Simulation summary

Q: What does transition-state theory on r2SCAN+rVV10 give for the reaction C4H10O3P* + H2O → BuPO3H2 + OH* at a full inhibitor layer of butylphosphonic acid (bound by BuPO3H2 → PC4H10O3* + ½ H2; 5.6 per nm²) on clean (100) surface of TiN (cell footprint 1.78 nm², gas pressure set to 10 Pa) (remark: this method missed its lab check on layers' densities and losses; a higher saddle may lie on the way; its electronic state is in doubt)?
A: The kB T² d ln k/dT for the reaction from the adsorbed state at 250 °C is 1.60 eV, the lg(A/s⁻¹) for the forward reaction of the adsorbed reactant, T = 250 °C is 10.0 and the log10 of the forward rate constant from the adsorbed state (s⁻¹) at 250 °C is -5.5.

Task: estimate the transition-state theory on rev-vdW-DF2//r2SCAN+rVV10 result for the reaction [C3H4F3S]* + Hf(NMe2)4 → NMe2* + [C3H4F3S]Hf(NMe2)3 (Hf(NMe2)4 = tetrakis(dimethylamido)hafnium) at a full inhibitor layer of CF3C2H4SH (bound by CF3C2H4SH + OH* → C3H4SF3* + H2O; 3.3 per nm²) on a-HfO₂ with a surface OH coverage of 6.7 per nm² (cell footprint 1.19 nm², gas pressure set to 10 Pa) (remark: not checked against measurements; from a constrained structure, not a true saddle; one patch of a glass that a learned potential made; with estimated vibrations).
Answer: log10 of the forward rate constant from the adsorbed state (s⁻¹) at 250 °C -11.3

Task: estimate the optB88-vdW//r2SCAN+rVV10 result for the reaction MoOCl4 → MoOCl3* + Cl* on Ru(0001) with 1 ML of H in fcc hollow sites (cell footprint 1.01 nm²) (remark: r2SCAN+rVV10 missed its lab check on barriers; the saddle may be that of another motion).
Answer: ETS − E(separated reactants) -0.12 eV

Q: What does rev-vdW-DF2//r2SCAN+rVV10 give for the reaction [C4H9S]* + MoOF4 → F* + [C4H9S]MoOF3* at a full inhibitor layer of butanethiol (bound by BuSH → C4H9S* + ½ H2; 6.1 per nm²) on clean W(110) surface (cell footprint 1.48 nm²) (remark: not checked against measurements; from a constrained structure, not a true saddle; the top may be a constrained point on the way into the layer)?
A: The ETS − E(separated reactants) is 1.22 eV.

Q: What does transition-state theory on rev-vdW-DF2//r2SCAN+rVV10 give for the reaction O-H* + Si3H8 → O-SiH(SiH3)2* + H2 on amorphous Al2O3 with 7.2 OH per nm² (1.11 nm² cell, gas at 10 Pa) (remark: this method missed its lab check on sticking probabilities; a higher saddle may lie on the way; an unconfirmed saddle; an upper limit; from a constrained structure, not a true saddle; includes a surface proton's move; one patch of a glass that a learned potential made; other bonds change too; the slab has a lower form)?
A: The log10 of the forward rate constant from the adsorbed state (s⁻¹) at 250 °C is 1.6.

Q: What does transition-state theory on r2SCAN+rVV10 give for the reaction [C6H6N]* + SiH(NMe2)3 → NMe2* + [C6H6N]SiH(NMe2)2 (SiH(NMe2)3 = tris(dimethylamino)silane) at a full inhibitor layer of aniline (bound by aniline → C6H6N* + ½ H2; 5.4 per nm²), less one molecule per cell, on clean Cu(111) surface (cell footprint 1.48 nm², gas pressure set to 10 Pa) (remark: not checked against measurements; a lower path may exist; a surface atom is drawn up, over an unknown barrier; an inhibitor lifts off the surface, over an unknown barrier; from a constrained structure, not a true saddle; with estimated vibrations)?
A: The kB T² d ln k/dT for the reaction from the adsorbed state at 250 °C is 4.42 eV, the lg(A/s⁻¹) for the forward reaction of the adsorbed reactant, T = 250 °C is 12.1, the log10 of the forward rate constant from the adsorbed state (s⁻¹) at 250 °C is -30.5 and the log10 of the reactive sticking probability at 250 °C is -44.6.

Task: estimate the HSE06-D3(BJ)//r2SCAN+rVV10 result for TiBr4 adsorbed on a full inhibitor layer of (dimethylamino)trimethylsilane (bound by SiMe3(NMe2) + H* → SiC3H9* + C2H7N; 2.8 per nm²), less one molecule per cell, on amorphous SiO2 with 4.1 OH per nm² (1.45 nm² cell) (remark: not checked against measurements; one patch of a glass that a learned potential made; the slab has a lower form).
Answer: adsorption energy of the intact molecule, negative when bound -0.73 eV